Calculated properties

Compound; Case; Method; Remark; Reaction threshold energy from thermochemistry at 0 K [eV]
gas-phase dissociative electron attachment e⁻ + CF3OCF=CF2 → CF2CFO⁻ + CF3; parent molecule: perfluoro(methyl vinyl ether); r²SCAN-D4//ωB97X-D3(BJ); not checked against measurements; 0.07
the gas-phase dissociative ionization e⁻ + MoCl4(PMe3) → MoCl4⁺ + PMe3 + 2 e⁻; -; r²SCAN-D4//ωB97X-D3(BJ); not checked against measurements; 10.00
gas-phase ion-pair formation e⁻ + SiH2(OEt) → SiH(OEt)⁺ + H⁻ + e⁻; -; ωB97M-V//ωB97X-D3(BJ); not checked against measurements; 9.71
dissociative electron capture by gaseous CoCl(CO)2 to form the CoCl(CO)⁻ anion and neutral CO; -; r²SCAN-D4//ωB97X-D3(BJ); not checked against measurements; -0.73
ionizing electron–SbO2(OH) collision producing SbO2 + OH⁺ + 2e in the gas phase; -; B2GP-PLYP-D3(BJ)//ωB97X-D3(BJ); not checked against measurements; 15.83
gas-phase dissociative electron attachment e⁻ + In(hfac) → In + hfac⁻; hfac: hexafluoroacetylacetonato; B2GP-PLYP-D3(BJ)//ωB97X-D3(BJ); not checked against measurements; 0.33
the gas-phase dissociative ionization e⁻ + MgH(OEt) → Mg(OEt)⁺ + H + 2 e⁻; -; ωB97M-V//ωB97X-D3(BJ); not checked against measurements; 10.27
gas-phase DEA reaction MnI(CO)3 + e⁻ → Mn(CO)3 + I⁻; -; r²SCAN-D4//ωB97X-D3(BJ); "not checked against measurements; the double hybrid and the other functionals disagree; a ground state's spin is unsure"; 0.10
gas-phase dissociative electron attachment e⁻ + RuCpCl(CO) → RuCl(CO) + Cp⁻; -; ωB97M-V//ωB97X-D3(BJ); "not checked against measurements; a ground state's spin is unsure"; 2.26
gas-phase dissociative electron attachment e⁻ + Mo(iPrCp)2H → Mo(iPrCp)H⁻ + iPrCp; -; ωB97M-V//ωB97X-D3(BJ); "not checked against measurements; a ground state's spin is unsure"; 4.19
gas-phase dissociative ionization e⁻ + SnH2(OMe) → SnH2⁺ (as loosely held pieces) + OCH3 + 2 e⁻; -; B2GP-PLYP-D3(BJ)//ωB97X-D3(BJ); not checked against measurements; 9.81
gas-phase dissociative electron attachment e⁻ + Sn(CH2Ph)Cl3 → Sn(CH2Ph)Cl2 + Cl⁻; -; B2GP-PLYP-D3(BJ)//ωB97X-D3(BJ); not checked against measurements; 0.11
gas-phase dissociative electron attachment e⁻ + Cu(dmap)2 → Cu(dmap)⁻ + dmap; dmap: 1-dimethylamino-2-propoxo; ωB97M-V//ωB97X-D3(BJ); not checked against measurements; 3.32
Cl⁻ formation from gaseous OsOCl4 by electron-induced ion-pair dissociation, leaving OsOCl3⁺; -; B2GP-PLYP-D3(BJ)//ωB97X-D3(BJ); not checked against measurements; 8.10
gas-phase dissociative ionization e⁻ + Se(OH)(OiPr) → Se(OiPr)⁺ + OH + 2 e⁻; -; r²SCAN-D4//ωB97X-D3(BJ); not checked against measurements; 11.02
gas-phase ion-pair formation e⁻ + BH2(SiMe3) → BH2⁻ + SiMe3⁺ + e⁻; -; PBE0-D3(BJ)//ωB97X-D3(BJ); "not checked against measurements; a ground state's spin is unsure"; 9.42